First-principles data

| Formula | System | Method | Remark | Result |
|---|---|---|---|---|
| clean RuAl(110) surface | surface Ru atom (bonded to 6 Al and 4 Ru, and to C of the adsorbate; 0.1 Å above the adsorbate-free surface's top heavy atom; one of 2 alike) beside reacted HfCp(NMe2)3 (split into C11H22HfN3 (on Al and Ru) and H (on Ru)), coverage 1.00 per nm² | r2SCAN on r2SCAN+rVV10 geometries | other products may be lower | net Bader charge of the ruthenium atom in the ground state -1.51 e; Bader charge on core-ionised Ru, counting the hole's positive charge -1.38 e; spread of the Ru 3d5/2 initial-state shifts across like atoms (highest minus lowest) 0.11 eV |
| (2×2)-O/Ru(0001) (0.25 ML, hcp hollow) | surface Ru atom (bonded to 9 Ru, and to O of the adsorbate; 1.2 Å below the adsorbate-free surface's top heavy atom) beside the adsorbed product of the step MoO2Cl2 → MoO2Cl* + Cl*, coverage 0.99 per nm² | r2SCAN on r2SCAN+rVV10 geometries | the product may have lower forms | net Bader charge of the ruthenium atom in the ground state 0.15 e; Bader charge on core-ionised Ru, counting the hole's positive charge -0.15 e |